Task: estimate the LC-ωPBE-D3(BJ)/SMD//B3LYP-D4 with no outer waters and a literature proton hydration energy result for aqueous H⁺ dissociation ([VOF2(OH)(H2O)2] = [VO2F2]⁻ + 2 H2O + H⁺) (remark: the same calculation in ωB97M-V/SMD missed its lab check; the method's mean absolute error on like measurements is 4.1 log units).
Answer: pKa (25 °C) -5.6